{"formula": "the gas-phase dissociative ionization e⁻ + Al(SiMe3)Cl → AlCl + SiMe3⁺ + 2 e⁻", "xc": "ωB97M-V//ωB97X-D3(BJ)", "remark": "not checked against measurements", "minimum energy thermochemically required for the reaction at 0 K [eV]": 7.00}
{"formula": "dissociative electron attachment to gas-phase TiHCl2 yielding TiHCl⁻ + Cl", "xc": "PBE0-D3(BJ)//ωB97X-D3(BJ)", "remark": "not checked against measurements; a ground state's spin is unsure", "minimum energy thermochemically required for the reaction at 0 K [eV]": 3.60}
{"formula": "dissociative electron attachment to gas-phase ZrCl3Br yielding ZrCl3⁻ + Br", "xc": "CCSD(T)//ωB97X-D3(BJ)", "remark": "not checked against measurements; a ground state's spin is unsure", "minimum energy thermochemically required for the reaction at 0 K [eV]": 2.75}
{"formula": "gas-phase ion-pair formation e⁻ + GaMe3(AsH3) → GaMe2(AsH3)⁺ + CH3⁻ + e⁻", "xc": "r2SCAN-D4//ωB97X-D3(BJ)", "remark": "not checked against measurements", "minimum energy thermochemically required for the reaction at 0 K [eV]": 8.45}
{"formula": "H⁻ production by DEA to gas-phase NHCl with NCl as the neutral fragment", "xc": "PBE0-D3(BJ)//ωB97X-D3(BJ)", "remark": "not checked against measurements", "minimum energy thermochemically required for the reaction at 0 K [eV]": 2.63}
{"formula": "gas-phase dissociative ionization e⁻ + Ru(chd) → Ru + chd⁺ + 2 e⁻", "case": "chd: 1,3-cyclohexadiene", "xc": "PBE0-D3(BJ)//ωB97X-D3(BJ)", "remark": "not checked against measurements; an atom's spin-orbit lowering may be too small", "minimum energy thermochemically required for the reaction at 0 K [eV]": 10.04}
{"formula": "gas-phase dissociative electron attachment e⁻ + SiMe3(OCH2CF3) → SiMe2(OCH2CF3)⁻ + CH3", "xc": "ωB97M-V//ωB97X-D3(BJ)", "remark": "not checked against measurements", "minimum energy thermochemically required for the reaction at 0 K [eV]": 2.63}
{"formula": "gas-phase electron-impact dissociative ionization SbO(OH) + e⁻ → OH⁺ + SbO + 2e⁻", "xc": "ωB97M-V//ωB97X-D3(BJ)", "remark": "not checked against measurements", "minimum energy thermochemically required for the reaction at 0 K [eV]": 16.64}
{"formula": "gas-phase ion-pair formation e⁻ + Cu(acac)(OH2) → Cu(acac)⁻ + H2O⁺ + e⁻", "case": "acac: acetylacetonato", "xc": "r2SCAN-D4//ωB97X-D3(BJ)", "remark": "not checked against measurements", "minimum energy thermochemically required for the reaction at 0 K [eV]": 12.63}
{"formula": "gas-phase dissociative ionization e⁻ + SnF4(NCMe) → SnF4⁺ + MeCN + 2 e⁻", "case": "NCMe: acetonitrile", "xc": "PBE0-D3(BJ)//ωB97X-D3(BJ)", "remark": "not checked against measurements", "minimum energy thermochemically required for the reaction at 0 K [eV]": 14.60}
{"formula": "dissociative electron attachment to gas-phase W(OH)3 forming OH⁻ and W(OH)2", "xc": "B2GP-PLYP-D3(BJ)//ωB97X-D3(BJ)", "remark": "not checked against measurements; a ground state's spin is unsure", "minimum energy thermochemically required for the reaction at 0 K [eV]": 2.46}
{"formula": "gas-phase electron-impact dissociative ionization CoHCl + e⁻ → H⁺ + CoCl + 2e⁻", "xc": "CCSD(T)//ωB97X-D3(BJ)", "remark": "not checked against measurements; spin-contaminated", "minimum energy thermochemically required for the reaction at 0 K [eV]": 16.46}